Calculated properties

| formula | space group | system | method | remark | result |
|---|---|---|---|---|---|
| Sr6Pt2Pd | P-31m | (10-10) surface, 12.7 Å film | DFT (LDA) | doubtful | density of states within about 0.2 eV of the Fermi level 0.446 states/eV per atom |
| B2NP | P-4m2 | neutral P-on-N antisite, 64-atom cell, from the pure elements | DFT-r2SCAN | - | formation energy 1.31 eV |